Computed values

Within r2SCAN+rVV10, a lone CH$_4$ molecule on a substrate-free, pristine SiO$_2$ sheet with the hexagonal bilayer structure (in the van der Waals well) is found to have a COM distance from the sheet midplane of 4.55 angstrom, a net charge of the molecule from Bader analysis of 0.01 e, a shortest H(molecule)–O(sheet) distance of 2.92 angstrom, a longest C-H bond length in the molecule of 1.090 Å, a displacement of the most displaced sheet atom of 0.02 angstrom and a net spin moment of 0.00 μ_B.